## C7H7NO3S [P-1]
r2SCAN+rVV10 results
E_above_hull: 417 meV/atom
cohesive energy per atom: 4.70 eV per atom
ρ_calc: 1.68 g/cm^3

## Co4TiGe6 [I-42m]
DFT (r2SCAN) results
ħω_p (intraband, unscreened): 2.70 eV
smallest eigenvalue of the unscreened plasma frequency tensor: 2.29 eV
lowest plasmon excitation energy: 18.82 eV
total solar absorptance of an opaque surface: 51 %
luminous transmittance T_lum for a 10 nm thin film: 23 %
width of the energy range where the principal components of Re ε differ in sign: 0.00 eV